First-principles data

At the DFT-PBEsol level, half-Heusler ScPdSb (space group F-43m) shows a G_H of 51.06 GPa, a Hill Young's modulus E_H of 132.9 GPa, an elastic stiffness c11 of 164.3 GPa, an elastic stiffness c12 of 84.82 GPa, an elastic stiffness c44 of 60.36 GPa and a Poisson's ratio (Voigt–Reuss–Hill average) of 0.301.

According to DFT-r2SCAN, an Y-for-La substitution in hexagonal LaRu3B2 (space group P6/mmm, #191) (dopant: Y, 25%) has an electronic density of states near the Fermi level (within about 0.4 eV) of 0.665 states/eV per atom.

According to DFT-PBE, a Ga-for-Sn substitution (next to 4 S and 2 Se) in orthorhombic ordered SnS1.5Se0.5 (space group Ima2, #46) (1 out of 8) has a substitution energy of 0.66 eV.

At the DFT (LDA) level, the (001) surface of gamma-SnF2 (space group P41212) (6.1 Å film) shows an electron affinity of 3.13 eV.

According to DFT (LDA), orthorhombic IrIn2 (space group Fddd, #70) has a computed energy band gap of 0.00 eV.

At the SCAN level, ZrTiSi4 (space group F222) shows an electronic density of states near the Fermi level (within about 0.4 eV) of 0.345 states/eV per atom.

According to PET-OMat-S+D3(BJ) (machine-learned potential), an isolated sheet of monoclinic ordered Sb2S0.5Se0.5Te2 (space group C2/m, #12) (number of layers: 2) has an energy of cleavage of 0.38 J m⁻².

At the DFT-PBE level, hexagonal zirconium monogermanide (space group P6_3/mmc, #194) shows an electronic density of states near the Fermi level (within about 0.2 eV) of 0.364 states/eV per atom and a ⟨v_F⟩ of 3.937 10⁵ m/s.

According to DFT-r2SCAN, an isolated sheet of tetragonal LiSbO2 (space group P4mm, #99) (thickness 1 layer) has a hole effective mass m_h* harmonically averaged over directions of 0.726 m₀.

According to PW91, the (010) surface of Au2Ag (space group Immm) (10.2 Å film) has an E_vac − E_F of 4.69 eV.

At the PBE+D3(BJ) level, the (11-20) surface of In2PAs (space group P3m1) (10.7 Å film) shows a computed direct band gap of 0.962 eV.

At the PET-OMat-S (machine-learned potential) level, MoIrO4 (space group P21/c) shows a volume per atom of 11.4 Å³ per atom.

At the DFT-PBE level, monoclinic ordered ZnSi0.5Ge0.5N2 (space group P2_1, #4) shows a static dielectric constant of 10.2.

According to PBEsol+D3(BJ), a (110)-oriented surface of magnesia (18.0 Å slab) has an electron affinity of 2.59 eV. Experimentally, MgO (Fm-3m) has an electron affinity of 1 eV.

At the DFT-HSE06 level, an isolated sheet of Ge4H (outermost H replaced by Br) shows an electron affinity of 4.93 eV.

According to rSCAN, a (0001)-oriented surface of D019 NbCo3 (4.1 Å slab) has an E_vac − E_F of 4.79 eV.

At the DFT-PBEsol level, the (110) surface of chalcopyrite CdSnAs2 (space group I-42d) (8.6 Å film) shows an ionization potential of 4.94 eV.

At the DFT-r2SCAN level, Cd3SSe2 (space group I-4m2) shows an a of 4.283 Å and a cell length c of 18.13 Å.

At the DFT-PBEsol level, the (001) surface of Ni3In2Sb2 (space group C2/m) (5.0 Å film) shows a surface energy per unit area of 0.67 J m⁻².

According to DFT-PBE, a (001)-oriented surface of orthorhombic platinum silicide (space group Pnma, #62) (12.0 Å slab) has an electronic density of states near the Fermi level (within about 0.2 eV) of 0.298 states/eV per atom.

At the HSEsol level, a (100)-oriented surface of orthorhombic ordered InTe0.5S0.5 (space group Pmn2_1, #31) (4.3 Å slab) shows a computed direct band gap of 1.921 eV.

At the HSE06@PBE level, a (110)-oriented surface of B1 barium selenide (14.1 Å slab) shows a computed energy band gap of 2.56 eV. Experimentally, bulk BaSe (NaCl structure, Fm-3m) has a band gap of 3.42 eV (2 K, indirect, X-Gamma).

According to rev-vdW-DF2, a (11-20) film of ScInN2 (about 8 Å thick ({110} on the underlying cubic axes), with As for the outermost N) has an electronic density of states near the Fermi level (within about 0.2 eV) of 0.370 states/eV per atom.

At the DFT-PBEsol level, the (010) surface of TiIrO4 (space group Cmmm) (9.7 Å film) shows a surface energy per unit area of 1.01 J m⁻².